Computed values

Within HSE06-D3//r2SCAN+rVV10, EtSH adsorbed on bare monoclinic WO3(001) (adsorbed as the whole molecule, 0.92 per square nanometre) (remark: not checked against measurements) is found to have an adsorption energy (negative if bound) of -1.15 eV.
Within ωB97X-D3(BJ), gaseous CoBr3 (name: cobalt tribromide) is found to have a harmonic wavenumber (mode 1 of 6 in ascending order) of 71 cm-1, a harmonic wavenumber (mode 2 of 6 in ascending order) of 71 cm-1, a harmonic wavenumber (mode 3 of 6 in ascending order) of 86 cm-1, a harmonic wavenumber (mode 4 of 6 in ascending order) of 229 cm-1, a harmonic wavenumber (mode 5 of 6 in ascending order) of 368 cm-1 and a harmonic wavenumber (mode 6 of 6 in ascending order) of 368 cm-1.
Within r2SCAN with semicore states, a Zn atom (bonded to 3 O at 1.89 to 1.94 Å) in non-crystalline In-Zn oxide of metal composition In:Zn = 1:3 (undefected host, quenched structure no. 2) (remark: such values missed their lab check; a learned potential made the glass) is found to have a quadrupole coupling C_Q of ⁶⁷Zn of 47.1 MHz.
Within HSE06 on r2SCAN+rVV10 geometries, an m-ZrO₂ (001) slab in vacuum (P21/c, 6 cation layers) (clean surface, 1×2 supercell) (remark: not checked against measurements; the k-mesh can miss a band edge) is found to have an ionisation energy (mean of both faces) of 8.67 eV, an electron affinity (mean of both faces) of 3.25 eV and a theoretical band gap (counting any surface states) of 5.42 eV.
Within r2SCAN+rVV10//rev-vdW-DF2, Al(C₂H₅)F_ads → Al(C₂H₅)_ads + F_ads on aluminum-terminated Al₃Ti(110) (remark: this method puts whole depositions too far uphill) is found to have a reaction energy (each species adsorbed separately) of 0.48 eV.
Within r2SCAN+rVV10, initially bare bixbyite Y2O3(111), after replacing 6.2 O per nm² by 2 Cl each (1.94 nm² cell) (remark: a rebuilt layer, which a real surface needn't reach) is found to have a mean Bader charge (added Cl bonded to 3 Y) of -0.75 e and a mean Cl-Y bond length (added Cl bonded to 3 Y) of 2.776 Å.
Vacancy-mediated titanium diffusion in nickel monoaluminide in Pm3̄m, no. 221 (replacing aluminum, with an aluminum-site vacancy as its partner) was studied in PBEsol on r2SCAN geometries (remark: not checked against measurements; an upper bound; activation energies built on it missed their lab check), where its migration barrier (in all three dimensions) equals 2.01 eV and its top of the highest hop in which the guest moves (above the lowest guest-vacancy pair) equals 1.89 eV.
Within r2SCAN+rVV10, the reaction N-Hf(C5H5)(NMe2)2* + N2H4 → N-Hf(C5H5)(NMe2)(NHNH2)* + HNMe2 (co-reactant's ligand exchange; following N-H* + HfCp(NMe2)3 → N-Hf(C5H5)(NMe2)2* + HNMe2; the grafted Hf is bonded to one NH of the surface) on β-Si₃N₄(0001) terminated with 6.0 NH₂ and 6.0 NH groups per nm² (1.50 nm² slab cell) (remark: not checked against measurements) is found to have an adsorption energy before reaction (negative if bound) of -0.53 eV, a reaction energy (from the separated reactants to the separated products) of -0.06 eV, a reaction energy (from the separated reactants to the separated products, at the best site found) of -0.42 eV, a reaction energy (from the separated reactants to the adsorbed products, before desorption) of -0.08 eV and a desorption energy of the gaseous product of 0.02 eV.